We ran revPBE+D3(BJ) on the (010) surface of Ga2AlP2As in Cm (5.9 Å film) and found that its valence band maximum below the vacuum level is 5.14 eV.

We ran DFT-PBEsol on a Cs$_{2}$PdF$_{6}$(110) slab in Fm$\bar{3}$m, cubic (slab thickness = 12.6 Å) and found that its calculated minimum direct band gap is 2.018 eV.

When the (100) surface of InPb4Te5 in I4/mmm (9.0 Å film) is calculated with DFT-PBEsol, the workfunction is 4.06 eV.

When a CoPtSi$_{2}$(010) slab in Pmc2$_{1}$, orthorhombic (slab thickness = 17.7 Å) is calculated with DFT-r2SCAN, the workfunction is 4.71 eV.

When a 2D sheet of ZrSnSe$_{4}$ in P2/m, monoclinic (layer count 1) is calculated with DFT (LDA), the workfunction is 6.14 eV.

When a Ba$_{2}$IrO$_{4}$(001) slab in I4/mmm, tetragonal (slab thickness = 6.5 Å) is calculated with DFT (LDA), the ⟨d$_{NN}$⟩ is 2.214 angstrom, the film thickness t from the outermost nuclear positions is 4.064 angstrom and the minimum interatomic distance is 1.981 angstrom.

We ran DFT (LDA) on a CuPt-type InGaP$_{2}$(11$\bar{2}$0) slab (slab thickness = 6.0 Å) (remark: doubtful: it includes the strain energy of another functional's geometry) and found that its surface energy per unit area is 0.92 J/m2.

When a neutral Si vacancy (next to 2 Ge and 2 Si) in SiGe in I-4m2 (30-atom cell, Si-rich) is calculated with SCAN (remark: doubtful: it includes the strain energy of another functional's geometry), the formation energy E$_{f}$ is 3.62 eV.

In the lab, undoped SiO2 (hexagonal, P3121) shows a band gap of 8.9 eV (direct). We ran HSE06@PBE on a neutral oxygen vacancy (site 2 of 2) in SiO$_{2}$ in Fddd, orthorhombic (36-site supercell) and found that its calculated widest DOS gap near the Fermi level E$_{F}$ is 6.704 eV and its calculated occupied-unoccupied gap is 6.704 eV.

We ran DFT-PBE on a LiZnP(110) slab in F$\bar{4}$3m, cubic (slab thickness = 18.3 Å) and found that its surface energy per unit area is 0.59 J/m2.

We ran DFT-PBE on Ti$_{3}$SnO$_{8}$ in R$\bar{3}$, rhombohedral and found that its E$_{f}$ is -2.48 eV/atom.

We ran PET-OMat-S (machine-learned potential) on a neutral N vacancy in γ-Si3N4 in Fd-3m (28-atom cell, Si-rich) and found that its formation energy E$_{f}$ is 2.32 eV.

We ran PBE0@PBE on a GeSiN$_{2}$O(100) slab in P2$_{1}$, monoclinic (slab thickness = 9.6 Å) and found that its calculated minimum direct band gap is 5.194 eV.

We ran RPBE on a B$_{2}$AsSb(11$\bar{2}$0) slab in R3m, rhombohedral (slab thickness = 8.9 Å) and found that its calculated band gap is 0.35 eV.

We ran PET-OMat-S (machine-learned potential) on a TiVO$_{4}$(100) slab in I$\bar{4}$m2, tetragonal (slab thickness = 5.7 Å) and found that its surface energy per unit area is 0.61 J/m2.

We ran DFT-PBEsol on Cs$_{3}$Rb$_{5}$O$_{4}$ in Cm, monoclinic and found that its density ρ is 3.788 g cm⁻³, its ⟨d$_{NN}$⟩ is 2.743 angstrom, its a-axis lattice constant is 13.91 angstrom, its unit-cell edge length b is 8.294 angstrom, its lattice parameter c is 8.184 angstrom and its conventional unit cell angle β is 124.3 degrees.

When NaAlGe in P4/nmm, tetragonal is calculated with DFT-PBEsol, the mean density of states in a window of roughly ±0.2 eV centred on E$_{F}$ is 0.152 states/eV per atom.

When the (001) surface of YSc2N3 in Cmcm (7.0 Å film) is calculated with B3LYP, the valence band maximum below the vacuum level is 3.92 eV.

We ran DFT-PBEsol on the (010) surface of Na2PbO2 in P212121 (13.5 Å film) and found that its valence band maximum below the vacuum level is 4.00 eV.

When the (11-20) surface of MgZn3O4 in P3m1 (6.5 Å film) is calculated with PBE+D3(BJ), the valence band maximum below the vacuum level is 5.63 eV.

We ran DFT-PBEsol on GeC$_{2}$Si$_{5}$ in Amm2, orthorhombic and found that its mean density of states in a window of roughly ±0.4 eV centred on E$_{F}$ is 0.174 states/eV per atom.

When a Fe$_{4}$Co(001) slab in C2/c, monoclinic (slab thickness = 4.4 Å) is calculated with DFT-PBEsol (remark: doubtful), the mean density of states in a window of roughly ±0.2 eV centred on E$_{F}$ is 2.287 states/eV per atom.

When a substitutional indium impurity at the gold site in B20 AuBe (1/16 substitution) is calculated with MACE-MPA-0 (machine-learned potential), the substitution energy E$_{sub}$ is 1.03 eV.

We ran DFT-r2SCAN on a wurtzite ZnSe(10$\bar{1}$0) slab in P6$_{3}$mc, hexagonal (slab thickness = 10.5 Å) and found that its ⟨d$_{NN}$⟩ is 2.398 angstrom, its film thickness t from the outermost nuclear positions is 8.481 angstrom and its minimum interatomic distance is 2.328 angstrom.